1. BaPt3Cu2 (P6/mmm, No. 191): MACE-MPA-0 (machine-learned potential) E_f -0.5 eV atom⁻¹
2. SnGe3 (R3m, No. 160): DFT-PBEsol E_f 0.0 eV atom⁻¹
3. Co2AlGe (Fm-3m, No. 225): PET-OMat-S (machine-learned potential) E_f -0.3 eV atom⁻¹
4. NiSn4 (P3121, No. 152): SevenNet-l3i5 (machine-learned potential) E_f -0.1 eV atom⁻¹
5. Cs2ScAlF4Cl4 (I4/mmm, No. 139): DFT-HSE06 E_f -2.9 eV atom⁻¹
6. BeCd3Se2Te2 (Pmm2): AM05 E_f -0.4 eV atom⁻¹
7. TaCoSi (Pnma): DFT-r2SCAN E_f -0.7 eV atom⁻¹
8. SrPdCuZn (R3m, No. 160): MACE-MPA-0 (machine-learned potential) E_f -0.4 eV atom⁻¹
9. Pd2AuCuSn4 (P-31m, No. 162): vdW-DF3-opt2 (remark: doubtful: it includes the strain energy of another functional's geometry) E_f -0.3 eV atom⁻¹
10. MnRh5Cu2 (I4/mmm, No. 139): MACE-MPA-0 (machine-learned potential) E_f 0.0 eV atom⁻¹
11. Ir2AlGa (Fm-3m): TM E_f -0.7 eV atom⁻¹
12. Sr2Pt3LiBi4 (P-4m2, No. 115): PET-OMAD-S (machine-learned potential) E_f -0.6 eV atom⁻¹
13. Y3PtAg2 (P4/mmm, No. 123): MACE-MPA-0 (machine-learned potential) E_f -0.6 eV atom⁻¹
14. In3Ga4AlAs8 (Pm, No. 6): WC (remark: doubtful: it includes the strain energy of another functional's geometry) E_f -0.3 eV atom⁻¹
15. ErMoO4 (I41/amd, No. 141): DFT-PBEsol E_f -2.6 eV atom⁻¹
16. EuOs2Fe10 (Immm, No. 71): PBE+U E_f 0.1 eV atom⁻¹
17. Rb2NaZnF6 (Fm-3m): DFT-r2SCAN E_f -2.6 eV atom⁻¹
18. VW5Sn2 (P-4m2, No. 115): MACE-MPA-0 (machine-learned potential) E_f 0.3 eV atom⁻¹
19. PuBr3, 2D sheet: PET-OMat-S (machine-learned potential) E_f -1.8 eV atom⁻¹
20. Al4BP5 (R3m, No. 160): vdW-DF2 E_f -0.6 eV atom⁻¹
21. KB6 (Pm-3m): N12 E_f 0.0 eV atom⁻¹
22. Nb5Se3S (Cm, No. 8): DFT-PBEsol E_f -0.8 eV atom⁻¹
23. Fe3Zn (Fm-3m, No. 225): DFT-HSE06 (remark: doubtful: it includes the strain energy of another functional's geometry) E_f 0.1 eV atom⁻¹
24. LaAu (Pm-3m, No. 221): optB88-vdW E_f -0.8 eV atom⁻¹
25. ZrMo3Se2Te6 (P3m1, No. 156): rev-vdW-DF2 E_f -0.5 eV atom⁻¹
26. Ru3GaGe2 (P6/mmm, No. 191), P6/mmm atomic arrangement with 30% mixed pairs: DFT-PBEsol E_f 0.0 eV atom⁻¹
27. CoCuAl (F-43m, No. 216): DFT-PBEsol E_f 0.2 eV atom⁻¹
28. SrHOCl (P63mc): mBEEF (remark: doubtful: it includes the strain energy of another functional's geometry) E_f -2.4 eV atom⁻¹
29. BaNa2GeSSe3 (Cmm2, No. 35): DFT-HSE06 E_f -1.3 eV atom⁻¹
30. Mg3CuTi4N8 (P1, No. 1): vdW-DF2 (remark: doubtful: it includes the strain energy of another functional's geometry) E_f -1.3 eV atom⁻¹
31. VIrGe (P-42m, No. 111): optB86b-vdW (remark: doubtful: it includes the strain energy of another functional's geometry) E_f -0.3 eV atom⁻¹
32. LaPtGa3 (I4mm, No. 107): PET-OMat-S (machine-learned potential) E_f -0.8 eV atom⁻¹